{"compound": "Tl2Ni3PdSe6", "space_group": "P-3m1", "method": "r2SCAN meta-GGA", "NN Ni–Se separation [Å]": 2.34, "NN Pd–Se separation [Å]": 2.51, "NN Tl–Ni separation [Å]": 2.90}
{"compound": "Sr2BaF8", "space_group": "Immm", "method": "r2SCAN meta-GGA", "bulk modulus B [GPa]": 64}
{"compound": "GaZn3Pt4Ca2", "space_group": "P-4m2", "method": "r2SCAN meta-GGA", "interband contribution to ε_2 at 3 eV": 8.8, "interband contribution to ε_2 at 5 eV": 4.8}
{"compound": "Ag2Ca3Si4O14", "space_group": "C2/c", "method": "r2SCAN meta-GGA", "m*_DOS (electrons) [m_0]": 9.1, "conduction band effective density of states N_c at 300 K [cm^-3]": 6.9e+20, "energy separation to the next conduction band [eV]": 0.00, "m_h* [m_0]": 12, "hole density-of-states effective mass [m_0]": 9.6, "effective density of states in the valence band at 300 K [cm^-3]": 7.4e+20}
{"compound": "CrYbF6", "space_group": "R-3", "method": "r2SCAN+U shifted to the HSE06 gap", "long-wavelength limit of the optical refractive index n_∞": 1.47, "high-frequency dielectric constant ε_∞": 2.15, "refractive index at a wavelength of 589 nm": 1.48, "birefringence in the long-wavelength limit": 0.028, "birefringence Δn at 589 nm": 0.035, "Abbe number V_d": 57}
{"compound": "BiLa3Te2", "space_group": "Immm", "method": "r2SCAN+rVV10", "C44 [GPa]": 15.2, "C55 [GPa]": 67.3, "C66 [GPa]": 15.4}
{"compound": "In2Mg2Se5", "space_group": "P-3m1", "method": "r2SCAN+rVV10", "B/G ratio": 2.14, "longitudinal wave speed c_L [km s⁻¹]": 3.54, "transverse speed of sound [km s⁻¹]": 1.90, "average speed of sound [km s⁻¹]": 2.12, "Debye temperature θ_D [K]": 215, "minimum lattice thermal conductivity [W m⁻¹ K⁻¹]": 0.47}
{"compound": "Ni3Mn", "space_group": "R-3m", "method": "r2SCAN meta-GGA", "J_s [T]": 1.44, "spin polarization of the density of states at the Fermi level [%]": -58, "experiment": "Ni3Mn (L1_2, Pm-3m): saturation magnetisation 1 T"}